formula & symmetry & case & method & remark & result & experiment \\
\hline
Hg$_{2}$STe & P3m1 & - & Stillinger-Weber (force field) & - & elastic constant C$_{44}$ 16.16 GPa; Poisson's ratio (Voigt–Reuss–Hill average) 0.357; speed of sound (longitudinal, polycrystalline) 2.994 km s⁻¹; S-wave velocity of the polycrystalline material 1.413 km s⁻¹; Debye temperature from elastic constants 154.1 K & - \\
Ir2GeSi2 & I4/mmm & - & MACE-MPA-0 (machine-learned potential) & - & elastic constant C$_{44}$ 37.70 GPa & - \\
MgCdAsCl & P$\bar{6}$m2 & - & PW91 & - & elastic constant C$_{44}$ 18.14 GPa; Poisson's ratio (Voigt–Reuss–Hill average) 0.340; speed of sound (longitudinal, polycrystalline) 4.100 km s⁻¹; S-wave velocity of the polycrystalline material 2.020 km s⁻¹; Debye temperature from elastic constants 226.5 K & - \\
Cr$_{2}$Mn$_{2}$C & P4/mmm & - & PET-OMat-S (machine-learned potential) & - & elastic constant C$_{44}$ 99.02 GPa; Poisson's ratio (Voigt–Reuss–Hill average) 0.219; speed of sound (longitudinal, polycrystalline) 7.122 km s⁻¹; S-wave velocity of the polycrystalline material 4.272 km s⁻¹; Debye temperature from elastic constants 639.6 K & - \\
Zn$_{4}$SeTe$_{3}$ & I$\bar{4}$2m & - & Stillinger-Weber (force field) & - & elastic constant C$_{44}$ 30.37 GPa; Poisson's ratio (Voigt–Reuss–Hill average) 0.324; speed of sound (longitudinal, polycrystalline) 4.212 km s⁻¹; S-wave velocity of the polycrystalline material 2.150 km s⁻¹; Debye temperature from elastic constants 239.4 K & - \\
GaInAsN & R3m & - & PET-OMAD-S (machine-learned potential) & - & elastic constant C$_{44}$ 23.42 GPa; Poisson's ratio (Voigt–Reuss–Hill average) 0.396; calculated Vickers hardness (empirical relation) 2.485 GPa; speed of sound (longitudinal, polycrystalline) 3.967 km s⁻¹; S-wave velocity of the polycrystalline material 1.647 km s⁻¹; Debye temperature from elastic constants 209.0 K & - \\
Ir & - & - & optB88-vdW & - & elastic constant C$_{44}$ 243.9 GPa & C44 256 GPa (fcc, 298 K) \\
TiFePd$_{3}$Ni$_{3}$ & P$\bar{4}$m2 & - & SevenNet-l3i5 (machine-learned potential) & - & elastic constant C$_{44}$ 77.13 GPa; Poisson's ratio (Voigt–Reuss–Hill average) 0.349; speed of sound (longitudinal, polycrystalline) 5.268 km s⁻¹; S-wave velocity of the polycrystalline material 2.536 km s⁻¹; Debye temperature from elastic constants 358.8 K & - \\
wurtzite CdO & P6$_{3}$mc & - & PBE & - & elastic constant C$_{44}$ 18.24 GPa; Poisson's ratio (Voigt–Reuss–Hill average) 0.403; speed of sound (longitudinal, polycrystalline) 4.278 km s⁻¹; S-wave velocity of the polycrystalline material 1.722 km s⁻¹; Debye temperature from elastic constants 224.9 K & CdO (cubic, Fm-3m): Debye temperature 415 K \\
TlLuTe$_{2}$ & R$\bar{3}$m & fixed TlSbTe$_{2}$ cell & PET-OMat-S (machine-learned potential) & - & elastic constant C$_{44}$ 22.57 GPa; Poisson's ratio (Voigt–Reuss–Hill average) 0.244; speed of sound (longitudinal, polycrystalline) 2.648 km s⁻¹; S-wave velocity of the polycrystalline material 1.541 km s⁻¹; Debye temperature from elastic constants 155.6 K & - \\
AgCd & Pm-3m & - & PBE & - & elastic constant C$_{44}$ 45.75 GPa & - \\
FeCoPt & P3m1 & - & MACE-MPA-0 (machine-learned potential) & - & elastic constant C$_{44}$ 64.88 GPa; Poisson's ratio (Voigt–Reuss–Hill average) 0.324; speed of sound (longitudinal, polycrystalline) 4.737 km s⁻¹; S-wave velocity of the polycrystalline material 2.419 km s⁻¹; Debye temperature from elastic constants 341.1 K & - \\
Sc2YN3 & P-3m1 & - & SevenNet-0 (machine-learned potential) & - & elastic constant C$_{44}$ 107.1 GPa; Poisson's ratio (Voigt–Reuss–Hill average) 0.268; speed of sound (longitudinal, polycrystalline) 8.219 km s⁻¹; S-wave velocity of the polycrystalline material 4.628 km s⁻¹; Debye temperature from elastic constants 658.2 K & - \\
Zn$_{3}$Hg$_{3}$Se$_{2}$Te$_{4}$ & P3m1 & - & Stillinger-Weber (force field) & - & elastic constant C$_{44}$ 16.04 GPa; Poisson's ratio (Voigt–Reuss–Hill average) 0.351; speed of sound (longitudinal, polycrystalline) 3.154 km s⁻¹; S-wave velocity of the polycrystalline material 1.512 km s⁻¹; Debye temperature from elastic constants 165.4 K & - \\
Sn$_{3}$Ge$_{3}$N$_{8}$ & R3 & - & PET-MAD-S 1.6 (machine-learned potential) & - & elastic constant C$_{44}$ 61.09 GPa; Poisson's ratio (Voigt–Reuss–Hill average) 0.305; calculated Vickers hardness (empirical relation) 10.16 GPa; speed of sound (longitudinal, polycrystalline) 6.230 km s⁻¹; S-wave velocity of the polycrystalline material 3.303 km s⁻¹; Debye temperature from elastic constants 465.2 K & - \\
BaSr3 & Fm-3m & - & PBE+SOC & - & elastic constant C$_{44}$ 12.01 GPa; Poisson's ratio (Voigt–Reuss–Hill average) 0.282 & - \\
PbPtBr$_{6}$ & R$\bar{3}$m & - & SevenNet-l3i5 (machine-learned potential) & doubtful: it relaxed to a cell whose proportions differ from the given one's by over 8% & elastic constant C$_{44}$ 10.77 GPa; Poisson's ratio (Voigt–Reuss–Hill average) 0.331; speed of sound (longitudinal, polycrystalline) 2.128 km s⁻¹; S-wave velocity of the polycrystalline material 1.069 km s⁻¹; Debye temperature from elastic constants 107.8 K & - \\
wurtzite AlAs & P63mc & - & PET-OMAD-S (machine-learned potential) & - & elastic constant C$_{44}$ 29.52 GPa & - \\
CsSn2AsBr2 & P-6m2 & - & PBE & - & elastic constant C$_{44}$ 14.81 GPa; Poisson's ratio (Voigt–Reuss–Hill average) 0.315; speed of sound (longitudinal, polycrystalline) 2.902 km s⁻¹; S-wave velocity of the polycrystalline material 1.508 km s⁻¹; Debye temperature from elastic constants 154.2 K & - \\
Ga$_{2}$AlP$_{2}$As & P3m1 & - & GFN1-xTB (tight binding) & - & elastic constant C$_{44}$ 31.04 GPa & - \\
InGaS2 & R3m & - & MACE-MPA-0+D3(BJ) (machine-learned potential) & - & elastic constant C$_{44}$ 7.33 GPa; Poisson's ratio (Voigt–Reuss–Hill average) 0.221 & - \\
Hg$_{6}$SSe$_{5}$ & P3m1 & - & Stillinger-Weber (force field) & - & elastic constant C$_{44}$ 17.68 GPa; Poisson's ratio (Voigt–Reuss–Hill average) 0.338; speed of sound (longitudinal, polycrystalline) 3.134 km s⁻¹; S-wave velocity of the polycrystalline material 1.549 km s⁻¹; Debye temperature from elastic constants 171.3 K & - \\
TiCr$_{3}$O$_{6}$ & R3 & - & PET-OMat-S (machine-learned potential) & - & elastic constant C$_{44}$ 98.25 GPa; Poisson's ratio (Voigt–Reuss–Hill average) 0.256; speed of sound (longitudinal, polycrystalline) 7.543 km s⁻¹; S-wave velocity of the polycrystalline material 4.322 km s⁻¹; Debye temperature from elastic constants 652.0 K & - \\
rhombohedral perovskite CsGeI$_{3}$ & - & - & MACE-MPA-0 (machine-learned potential) & - & elastic constant C$_{44}$ 6.42 GPa; Poisson's ratio (Voigt–Reuss–Hill average) 0.279; speed of sound (longitudinal, polycrystalline) 2.134 km s⁻¹; S-wave velocity of the polycrystalline material 1.180 km s⁻¹; Debye temperature from elastic constants 109.2 K & - \\